Task: estimate the GGA-PBEsol result for TlAuBi2 (space group P4/mmm, tetragonal).
Answer: density of states within about 0.2 eV of the Fermi level 0.520 states/eV per atom

Task: estimate the r²SCAN result for LiPdGa2 (space group Fm-3m) (at 15 GPa).
Answer: density of states within about 0.2 eV of the Fermi level 0.208 states/eV per atom and mean Fermi velocity 11.26 10⁵ m/s

Task: estimate the GGA-PBE result for Sn2ZnTe3 (space group P-3m1, trigonal) (remark: doubtful).
Answer: density of states within about 0.2 eV of the Fermi level 0.206 states/eV per atom

Task: estimate the GGA-PBEsol result for MnFePd3Ni3 (space group Pmm2, orthorhombic) (+2.4% uniaxial deformation along [001], cell otherwise fixed).
Answer: density of states within about 0.2 eV of the Fermi level 0.726 states/eV per atom, spin polarisation near the Fermi level -40.42 %, largest spin moment on one atom 3.635 μB, energy relative to the unstrained cell 5.655 meV/atom and uniaxial stress, positive in tension 6.069 GPa

Task: estimate the GGA-PBEsol result for MgLa2BiO6 (space group R-3, rhombohedral) (4 GPa).
Answer: density of states within about 0.2 eV of the Fermi level 0.438 states/eV per atom

Task: estimate the r2SCAN+rVV10 result for CdGa2Bi2 (space group Cmmm, orthorhombic).
Answer: density of states within about 0.2 eV of the Fermi level 0.462 states/eV per atom

Q: What does r²SCAN give for a nanosheet of Ge2S2TeSe (under an in-plane biaxial strain of +1.6%)?
A: The density of states within about 0.2 eV of the Fermi level is 0.276 states/eV per atom.

Q: What does GGA-PBEsol give for SnGe3 (space group R3m) (+1% biaxial strain in the (0001) plane)?
A: The density of states within about 0.2 eV of the Fermi level is 0.074 states/eV per atom, the energy relative to the unstrained cell is 1.874 meV/atom and the mean in-plane stress, positive in tension is 1.268 GPa.

Task: estimate the revPBE+D3(BJ) result for AuAg3 (space group Pmmn) (-2.4% uniaxial strain along [010]).
Answer: density of states within about 0.2 eV of the Fermi level 0.246 states/eV per atom

Task: estimate the PBE+D3(BJ) result for VMoS2Se2 (space group P-6m2, hexagonal) (3 GPa).
Answer: density of states within about 0.2 eV of the Fermi level 0.284 states/eV per atom, spin polarisation near the Fermi level -8.75 % and largest spin moment on one atom 0.724 μB

Task: estimate the GGA-PBEsol result for WTiIr2Co4 (space group Amm2).
Answer: density of states within about 0.2 eV of the Fermi level 0.786 states/eV per atom

Task: estimate the DFT-LDA result for NiRu (space group P4/mmm).
Answer: density of states within about 0.2 eV of the Fermi level 1.242 states/eV per atom and mean Fermi velocity 4.073 10⁵ m/s